| formula | case | functional | remark | result |
|---|---|---|---|---|
| α-cristobalite SiO2(101) with 4.9 single silanols per nm² | reaction O-H* + Si(nPr)Cl3 → O-SiCl3* + C3H8 (first ligand exchange), 1.63 nm² cell | transition-state theory on rev-vdW-DF2//r2SCAN+rVV10 | r2SCAN+rVV10 missed its lab check on barriers | decadic logarithm of the rate per available site in 1/s, from the gas phase over the barrier, at 1 Torr and 100 °C -19.3; decadic logarithm of the rate per available site in 1/s, from the gas phase over the barrier, at 1 Torr and 200 °C -15.5; decadic logarithm of the rate per available site in 1/s, from the gas phase over the barrier, at 1 Torr and 300 °C -13.0; decadic logarithm of the rate per available site in 1/s, from the gas phase over the barrier, at 1 Torr and 400 °C -11.2; log10 of the surface reaction rate constant in s⁻¹, starting from the adsorbed state, at 100 °C -12.7; log10 of the surface reaction rate constant in s⁻¹, starting from the adsorbed state, at 200 °C -7.6 |
| Si(111), with one H on each top Si atom | etch step (*Si)3Si(OH) + H2O(g) → (*Si)2Si(OH)2 + *SiH (H2O breaking the Si-Si back bond), 1.15 nm² cell | transition-state theory on HSE06-D3(BJ)//r2SCAN+rVV10 with a CCSD(T) cluster correction | r2SCAN+rVV10 missed its lab check on barriers | log base 10 of the number of barrier crossings per second per open site from the gas at 25 °C and 1 Torr -27.4; log base 10 of the number of barrier crossings per second per open site from the gas at 250 °C and 1 Torr -14.8; log base 10 of the number of barrier crossings per second per open site from the gas at 600 °C and 1 Torr -8.0; log10 k (k in s⁻¹, reaction from the adsorbed state, 25 °C) -23.1; log10 k (k in s⁻¹, reaction from the adsorbed state, 250 °C) -8.2; log10 k (k in s⁻¹, reaction from the adsorbed state, 600 °C) -0.3 |